DFT results

ωB97X-D3(BJ) predicts that gaseous Hf(NMe2)3(OMe) (name: tris(dimethylamido)(methoxo)hafnium) has a net Hirshfeld charge on the Hf atom of 0.73 e, a net charge on each dimethylamido ligand from Hirshfeld population analysis of -0.16 e and a Hirshfeld charge on the methoxy ligand of -0.24 e.
ωB97X-D3(BJ) gives gaseous HfCp(NH2)2⁺ (singlet, cation of: diamido(cyclopentadienyl)hafnium) a net Hirshfeld charge on the Hf atom of 0.93 e, a Hirshfeld partial charge on the cyclopentadienyl (Cp) ligand of 0.23 e and a q_Hirshfeld per amido ligand of -0.08 e.